First-principles data

Compound	Space group	System	Theory	Remark	Result
gas-phase reaction AlH2I → AlHI + H	-	-	optB88-vdW//PBE0-D3(BJ)	not checked against measurements	heat of reaction, ΔH, at 298 K 333.0 kJ mol⁻¹
aqueous-phase Si–N bond scission by HF + H$_3$O⁺ in the SiCN model cluster Si(OH)$_3$-NHCH$_3$	-	microsolvated by 3 additional H2O, c(preassociated etchant) = 1 mol/L, associative path	LC-ωPBE-D3(BJ)/SMD//B3LYP-D4	this method missed its lab check; the change with temperature is unreliable; ωB97M-V's Si-N barriers are far below those from measured etch rates	log10 of the pseudo-first-order Eyring rate constant per bond in s⁻¹ at 80 °C and 1 mol/L preassociated etchant 6.3
Y$_2$Ni$_2$Ga	Immm	r²SCAN geometry, a < b < c setting	r2SCAN + Boltzmann transport with a constant relaxation time	this method missed its lab check on Hall coefficients for a constant mean free path; a component's sign depends on the scattering that is assumed; so anisotropic that a polycrystal's value can lie far from the mean	normal Hall coefficient at 295 K (low field along a, negative for n-type conduction) -0.648 ×10⁻¹⁰ m³/C; low-field Hall coefficient R$_0$ for H ∥ b at T = 295 K 3.81 ×10⁻¹⁰ m³/C; low-field ordinary R$_H$ (295 K, H ∥ c) 3.74 ×10⁻¹⁰ m³/C; low-field ordinary Hall constant at 295 K, averaged over field directions (positive if hole-like) 2.30 ×10⁻¹⁰ m³/C
β-Si3N4(0001) with 6.0 NH2 and 6.0 NH per nm²	-	etch step (*N)2SiF2 + COF2(g) → (*N)SiF3 + *N(COF) (COF2 breaking the Si-N back bond; once the site has reacted with 1 HF; the site also has a dative bond to *NH2), 1.50 nm² cell	r2SCAN+rVV10	-	length of the new silicon–fluorine bond in the reaction product 1.69 Å; length of the new nitrogen–carbon bond in the reaction product 1.38 Å
InGaZnO$_4$ with an amorphous structure	-	O atom (bonded to 2 In, 1 Ga and 1 Zn; 2.87 Å from the defect) at interstitial H (charge -1; as a hydroxyl; nearest metals Zn at 2.4 Å, Zn at 2.5 Å, In at 2.6 Å, Zn at 3.0 Å and Ga at 3.4 Å)	r²SCAN	not checked against measurements; a learned potential made the glass; metals trap two of the electrons, and in HSE06 such forms are almost never as stable as charge +1; without the cell's charged background, about 0.2 eV higher per unit of positive charge; with the core hole its sign may differ	initial-state O 1s core-level shift (CLS) from the mean O binding energy in the defect-free film -0.02 eV; O 1s BE shift (initial state only, same atom, defective minus pristine) -0.04 eV
hexagonal ZnO (P63mc) with Al substituting for 6.25% of the Zn atoms (2.6×10²¹ cm⁻³)	-	periodic dopants in charge state q = 0, undoped lattice parameters from r2SCAN, w/o SOC	TASK on r2SCAN geometries	not checked against measurements	ΔE$_V$ on doping (host-core aligned) -0.034 eV; unfolded spectral weight of the valence band maximum 75 %; Al-projected weight of the valence-band edge 0.0 %; ΔE$_{CBM}$ (doped minus undoped, host cores aligned) -0.185 eV; Bloch character retained by the conduction band edge 99 %; projection of the CBM state onto Al 2.1 %
3-layer stack of GaSe in AbbA BaaB AbbA stacking	-	sites labeled bottom to top, uppercase for anions and lowercase for cations	rev-vdW-DF2	not checked against measurements	V_2 − V_1 (mean electrostatic potential at each layer's atoms, layers numbered from the bottom) 11.3 mV; V_3 − V_2 (mean electrostatic potential at each layer's atoms, layers numbered from the bottom) -11.3 mV
isolated system of one neutral sodium atom and one neutral germanium atom	-	ΔE = E$_{pair}$ − ΣE_atom, lowest electronic state identified	scalar-relativistic PBE0	not checked against measurements	interatomic potential at 0.15 Å 11670.0 eV; interatomic potential at 0.2 Å 6737.1 eV; interatomic potential at 0.25 Å 4293.9 eV; interatomic potential at 0.3 Å 2813.5 eV; interatomic potential at 0.35 Å 1906.8 eV; interatomic potential at 0.4 Å 1333.2 eV
amorphous phase of In-Ga-Zn-O with 4:1:1 cation stoichiometry	-	O atom (bonded to 3 In; 3.14 Å from the defect) at interstitial H (charge -1; as H on metal; nearest metals Zn at 1.6 Å, In at 1.8 Å, In at 3.0 Å, Ga at 3.2 Å and In at 3.2 Å)	LAK on r2SCAN geometries	such values missed their lab check; a learned potential made the glass; usually not the lowest form at this charge	nuclear quadrupole coupling constant C_Q of ¹⁷O 4.05 MHz
the gas-phase dissociation GeCl3(OCH2CF3) → GeCl2(OCH2CF3) + Cl	-	-	PBE0-D3(BJ)//ωB97X-D3(BJ)	not checked against measurements	D_0 3.74 eV
low quartz (SiO$_2$)	-	substitutional As impurity at the Si site next to a substitutional N impurity at the O site, charge -1, spin 1/2, about C1 symmetry, nucleus: As with 1 N at 1.70 Å and 3 O at 1.80 to 1.95 Å, part of the defect and with the most spin	DD-PBE0 on HSE06 geometries	this charge is never the stable one; the isotropic part lacks core polarization	⁷⁵As isotropic hyperfine coupling constant a$_{iso}$ 3782 MHz; b(⁷⁵As) (anisotropic hf term, A∥ = a + 2b) 114 MHz
Si(100)-2×1 surface saturated with H–Si–Si–OH dimers, all oriented the same way within a row	-	surface Si atom (bonded to H and 2 Si, and to C of the adsorbate; 1.4 Å below the adsorbate-free surface's top heavy atom) beside reacted HCOOH (inserted into a surface Si-Si bond), areal coverage of 0.85 per square nanometer	HSE06 ΔSCF on r2SCAN+rVV10 geometries	other products may be lower	Si 2p3/2 XPS peak position on a binding-energy scale zeroed at the adsorbate-free surface's vacuum level and calibrated with one measured line 104.13 eV; silicon 2p3/2 core-electron binding energy shift (ΔCEBE) from the same level in the substrate 0.45 eV
gaseous FeH⁻	-	quintet, anion of: iron monohydride	ωB97X-D3(BJ)	-	Fe–H interatomic distance 1.703 Å
a-GaZnO (Ga:Zn = 1:2)	-	Zn atom (neighbours O at 1.90, 1.94 and 2.11 Å; nearest metal Ga at 2.61 Å; 5.11 Å from the defect) at an O vacancy holding one H (charge 0; as H on metal; the missing O was bonded to 1 Ga and 2 Zn; nearest metals Zn at 1.4 Å, Zn at 2.0 Å, Ga at 2.6 Å, Ga at 3.2 Å and Zn at 3.5 Å)	HSE06 on r2SCAN geometries	not checked against measurements; a learned potential made the glass; the isotropic part lacks core polarization; this form is never the stable one in HSE06	isotropic value of the ⁶⁷Zn hyperfine A tensor 231 MHz; principal ⁶⁷Zn HFCC (smallest in magnitude) 216 MHz; ⁶⁷Zn hyperfine principal value (intermediate in magnitude) 222 MHz; principal ⁶⁷Zn hyperfine coupling constant of largest magnitude 255 MHz
gas-phase oxidative-addition pathway from PtCl₂(CO)₂ + CH₄ to PtH(CH₃)Cl₂(CO)₂	-	-	PBE0-D3(BJ)//ωB97X-D3(BJ)	the same calculation in ωB97M-V missed its lab check on transition metals' reaction enthalpies	reaction enthalpy ΔH$_r$ (298 K) 149.9 kJ mol⁻¹
ZrO$_2$ in the tetragonal P42/nmc phase with 9.38% scandium and 9.38% vanadium substitution on the cation sublattice	-	fully relaxed Zr$_{26}$Sc$_3$V$_3$O$_{64}$ supercell, one special quasi-random structure	r2SCAN+rVV10	not checked against measurements	smallest of the three pseudocubic lattice parameters 5.050 Å; middle pseudocubic lattice parameter 5.090 Å; longest cell edge in the pseudocubic setting 5.204 Å
process BH$_3$(NH$_3$)(g) + e⁻ → BH$_2$(NH$_3$)(g) + H⁺(g) + 2e⁻	-	-	r2SCAN-D4//ωB97X-D3(BJ)	not checked against measurements	0 K thermochemical threshold energy 17.71 eV
monoclinic HfO$_2$	-	H interstitial defect next to a N interstitial defect, charge 0, C1 symmetry, local vibrational mode: the 3rd highest of 4, a bend or wag of H across its bond to N	r²SCAN	-	KE(defect H)/KE(mode) 0.93; KE(defect N)/KE(mode) 0.05
the product complex of the gas-phase ligand exchange MoBr4 + AlH3 → MoHBr3 + AlH2Br	-	triplet	PW6B95-D3(BJ)//ωB97X-D3(BJ)	not checked against measurements	ΔH(298 K) relative to separated reactants -152.7 kJ mol⁻¹
Ru(acac)3 adsorbed on Ru(0001) precovered with 1.3 acac per nm²	-	1.59 nm² cell, acac: acetylacetonate	rev-vdW-DF2	this method missed its lab check on clean surfaces	adsorption energy E$_{ads}$ (negative = bound) -2.32 eV; change in E$_{ads}$ with respect to the pristine surface (positive = less strongly bound) 0.83 eV
the aqueous cleavage of the Sn-O bond of Sn(OH)3-OSn(OH)3 (a cluster model of SnO2) by two HF	-	3 further explicit waters, etchant at 1 mol/L, its parts already together, a path on which the metal first binds the new group	ωB97M-V/SMD//B3LYP-D4	this method missed its lab check; includes the metal's uptake of water; the metal may hold too few waters; forms with a further bridge, which can be much lower, were left out	electronic energy of the post-reaction complex with respect to the separated reactants -209.9 kJ mol⁻¹
amorphous-phase Ta$_2$O$_5$	-	one H2O molecule, static, min.-energy site, 1 cell, d(center–nearest atom) = 1.84 Å in pristine glass, min. contact d(H···O) = 1.55 Å	r2SCAN+rVV10	a learned potential made the glass; bonds of the glass change; for the intact gas, which may also react with the glass	net AIM charge on the molecule 0.05 e; maximum bond length in the molecule 1.011 Å; maximum displacement d$_{max}$ of any glass atom 0.80 Å; energy cost of deforming the glass 0.93 eV
removal of one fluorine atom from an isolated CF$_3$NO molecule to leave CF$_2$NO	-	parent molecule: trifluoronitrosomethane	CCSD(T)//ωB97X-D3(BJ)	not checked against measurements	D_0 4.42 eV
gas-phase reaction TeH(NEtMe) → TeH(NHMe) + C2H4	-	-	ωB97M-V//PBE0-D3(BJ)	not checked against measurements	ΔrH(298 K) 80.8 kJ mol⁻¹; Gibbs free energy of reaction at 298 K and 1 bar 32 kJ mol⁻¹; Gibbs free energy of reaction at 500 K and 1 bar -1 kJ mol⁻¹; Gibbs free energy of reaction at 700 K and 1 bar -34 kJ mol⁻¹